| Formula | System | Functional | Remark | Binding energy of occupied level 13, counted from the highest, with levels of like energy grouped [eV] | Binding energy of occupied level 14, counted from the highest, with levels of like energy grouped [eV] | Binding energy of occupied level 15, counted from the highest, with levels of like energy grouped [eV] | Binding energy of occupied level 16, counted from the highest, with levels of like energy grouped [eV] | Binding energy of occupied level 17, counted from the highest, with levels of like energy grouped [eV] | Binding energy of occupied level 18, counted from the highest, with levels of like energy grouped [eV] |
|---|---|---|---|---|---|---|---|---|---|
| gaseous WCl5(NHtBu) | name: (tert-butylamido)pentachlorotungsten | G0W0@ωB97X-D3(BJ)//ωB97X-D3(BJ) | not checked against measurements | 14.3 | 14.3 | 14.6 | 14.9 | 15.4 | 16.0 |